Calculated properties

Formula	Case	Method	Remark	Result
Ru(0001), with a quarter layer of O in hcp hollows (2×2)	reaction [C6H5N]H* + Hf(NMe2)4 → [C6H5N]Hf(NMe2)3* + HNMe2 (Hf(NMe2)4 = tetrakis(dimethylamido)hafnium) at a full inhibitor layer of aniline (bound by aniline → C6H6N* + ½ H2; 4.0 per nm²), 1.76 nm² cell	r2SCAN+rVV10	not checked against measurements; from a constrained structure, not a true saddle	ETS relative to the separated reactants 3.47 eV; surface reaction barrier starting from the adsorbed state 4.19 eV
a-Al2O3 with 7.2 F/nm²	reaction Hf(NEtMe)4 → Hf(NEtMe)3* + NEtMe* (Hf(NEtMe)4 = tetrakis(ethylmethylamido)hafnium), 2.22 nm² supercell, gas pressure 10 Pa	transition-state theory on ωB97M-V//r2SCAN+rVV10	r2SCAN+rVV10 missed its lab check on sticking probabilities; includes a rearrangement of the surface; one patch of a glass that a learned potential made; the slab has a lower form	activation energy for reaction out of the adsorbed state from the Arrhenius equation at 250 °C 0.89 eV; log10 of the first-order rate constant for reaction of the adsorbed species, in s⁻¹, at 250 °C 4.1